Calculated properties

When HfZrMnCu (F-43m, no. 216) is calculated with DFT (r2SCAN), the net magnetization is 0.0 Bohr magnetons per atom.
We ran DFT (r2SCAN) on MgMnHfS4 (Imma, no. 74) and found that its net magnetization is 0.0 Bohr magnetons per atom.
We ran r2SCAN+rVV10 on Mg3MnSe4 (P-43m, no. 215) and found that its net magnetization is 0.0 Bohr magnetons per atom.
We ran r2SCAN+U on CeCl2F (C2/c, no. 15) and found that its net magnetization is 0.0 Bohr magnetons per atom.
We ran DFT (r2SCAN) on KYb2F7 (Cmmm, no. 65) and found that its net magnetization is 0.2 Bohr magnetons per atom.
When CaPdO(AsO4) (P-1, no. 2) is calculated with DFT (r2SCAN), the net magnetization is 0.0 Bohr magnetons per atom.
When Mn6CoRh (P4/mmm, no. 123) is calculated with DFT (r2SCAN), the net magnetization is 1.0 Bohr magnetons per atom.
When Tl4AgPu3S8 (R-3m) is calculated with r2SCAN+rVV10, the net magnetization is 0.8 Bohr magnetons per atom.
When TiNbZn2 (P4/mmm) is calculated with DFT (r2SCAN), the net magnetization is 0.0 Bohr magnetons per atom.
We ran DFT (r2SCAN) on Ca2MnRh4Ge3 (P-4m2, no. 115) and found that its net magnetization is 0.0 Bohr magnetons per atom.
We ran DFT (r2SCAN) on ZrVAl (Imma, no. 74) and found that its net magnetization is 0.1 Bohr magnetons per atom.
We ran DFT (r2SCAN) on La6In2Ge (P-62m, no. 189) and found that its net magnetization is 0.5 Bohr magnetons per atom.
When manganese sulfate (Pmn2_1, no. 31) is calculated with r2SCAN+U, the net magnetization is 0.0 Bohr magnetons per atom.
When Rb3NaIrO4 (C2/c, no. 15) is calculated with DFT (r2SCAN), the net magnetization is 0.0 Bohr magnetons per atom.
When Ti2RhGa (P4/mmm, no. 123) is calculated with DFT (r2SCAN), the net magnetization is 0.4 Bohr magnetons per atom.
We ran r2SCAN+rVV10 on Ba2RhPt (R3m) and found that its net magnetization is 0.2 Bohr magnetons per atom.
When MgHfCu2 (P4/mmm) is calculated with DFT (r2SCAN), the net magnetization is 0.1 Bohr magnetons per atom.
We ran DFT (r2SCAN) on AgMnUSe4 (Imma, no. 74) and found that its net magnetization is 0.9 Bohr magnetons per atom.
We ran DFT (r2SCAN) on EuAl2Si2O8 (P-3, no. 147) and found that its net magnetization is 0.5 Bohr magnetons per atom.
We ran r2SCAN+rVV10 on CuNpI6 (C2/m, no. 12) and found that its net magnetization is 0.0 Bohr magnetons per atom.
When Rb2K3US6 (C2/m) is calculated with r2SCAN+rVV10, the net magnetization is 0.1 Bohr magnetons per atom.
We ran DFT (r2SCAN) on Ce3Zn22 (I4_1/amd, no. 141) and found that its net magnetization is 0.0 Bohr magnetons per atom.
When Ni8Ga (I4/mmm, no. 139) is calculated with DFT (r2SCAN), the net magnetization is 0.5 Bohr magnetons per atom.
When Rh2VTe6 (C2/m, no. 12) is calculated with r2SCAN+rVV10, the net magnetization is 0.0 Bohr magnetons per atom.